Computed values

According to r2SCAN meta-GGA, In3GaAs2NSb (Cm) (remark: doubtful: the cell and its end members may not have kept one structure) has an enthalpy of mixing ΔH_mix from the Cm end members In₃GaAs₃Sb and In₃GaN₃Sb of 136.5 meV/atom.